DFT results

amorphous indium zinc oxide with an atomic In:Zn ratio of 1:3, In atom (with a share of the trapped electrons; neighbours O at 2.08, 2.09 and 2.17 Å; nearest metal In at 3.04 Å; 1.5 Å from the defect) at an O vacancy (charge 0; the missing O was bonded to 2 In and 2 Zn; nearest metals In at 1.5 Å, In at 2.0 Å, Zn at 2.5 Å, Zn at 2.9 Å and Zn at 3.0 Å) | LAK ΔSCF on r2SCAN geometries (remark: not checked against measurements; a learned potential made the glass; includes a lasting rearrangement of the glass) | indium 3d core-level binding energy minus its mean value in the film without defects: -0.67 eV
amorphous In2O3, In atom (neighbours O at 2.08, 2.11, 2.14 and 2.33 Å; H at 1.81 Å; nearest metal In at 3.28 Å; 1.81 Å from the defect) at an O vacancy holding two H (charge 0; as two H on metals; the missing O was bonded to 4 In; nearest metals In at 2.0 Å, In at 2.2 Å, In at 2.3 Å, In at 2.4 Å and In at 3.3 Å) | HSE06 ΔSCF on r2SCAN geometries (remark: not checked against measurements; a learned potential made the glass) | indium 3d core-level binding energy minus its mean value in the film without defects: -0.17 eV